First-principles data

[r2SCAN+rVV10] acetylacetone (enol) adsorbed on hydroxylated tetragonal SrTiO3(001), SrO-ended, with 3.3 OH that bridge two Sr and 3.3 lattice OH per nm², 0.83 intact molecules per nm² (remark: the real surface's reconstruction is left out; the surface is metastable, as it has a lower form; at best metastable, as a reacted form is lower in r2SCAN+rVV10; a bond of the surface opens): q_ads (Bader, net) = -0.34 e, shift in the local vacuum level above the surface upon adsorption = 1.14 eV
[r2SCAN with semicore states] a-InGaZnO (In:Ga:Zn = 10:1:1), O atom (bonded to 4 In at 2.09 to 2.30 Å) (the lower in coupling of 2 such), defect-free quenched configuration #6 (remark: such values missed their lab check; a learned potential made the glass): ¹⁷O NMR quadrupolar coupling parameter C_Q = 1.86 MHz
[harmonic transition-state theory on r2SCAN+rVV10//rev-vdW-DF2] RhCl(CO)2* → RhCl(CO)* + CO* on NH-precovered Rh(211) (7.5 NH/nm²), 1.07 nm² of surface per periodic cell (remark: the same calculation in rev-vdW-DF2 missed its lab check on clean surfaces' barriers; the layer rearranges into a higher form than its reference, and a lower one may exist; the slab's lower magnetic state isn't used; may be too fast, as any rise to the separated fragments isn't counted): log10 of the reactive sticking coefficient at 300 °C, neglecting site blocking by the layer = 0.0
[r2SCAN + Landauer transport] fcc Cu with N at its Σ27 (115)[1-10] symmetric tilt grain boundary, interstitial, 1.0 solute atoms/nm² (remark: this method missed its lab check on pure metals' clean boundaries; may depend on the cell's size; may not be converged; the boundary changed form in its last relaxation): solute contribution to the specific grain boundary resistance = 0.159 fΩ m², resistance-area product = 0.281 fΩ m², mean probability of electron backscattering at the interface = 24.1 %, ballistic Landauer conductance per unit area = 0.8573 ×10¹⁵ S/m²